SrCu₂Ag₃ [R3m] / r²SCAN / formation energy: 0.04 eV per atom
Si₂SeS₂ [Cc] / N12 / formation energy: -0.27 eV per atom